{"compound": "free-standing (01-11) film of 6 cation layers cut from hexagonal (P-3m1) La2O3", "system": "indexed with a = 3.9 Å, b = 3.9 Å, c = 6.1 Å, (2×1) slab, each surface with 5 adsorbed H2O per 55 Å²", "method": "LDA on r2SCAN+rVV10 geometries", "remark": "not checked against measurements", "energy relative to the bulk hexagonal (P-3m1) phase and free H2O at 0 K [meV per cation]": -343.3}